DFT results

compound & symmetry & method & volume per atom [Å³ per atom] \\
\hline
Cd$_4$S$_2$SeTe & Amm2 & Stillinger-Weber (force field) & 28 \\